Cs₂As₃ (Fmmm) by HSE06 => V/N 41.1 Å^3/atom
Ti₂Te (C2/m) by r2SCAN => V/N 20.6 Å^3/atom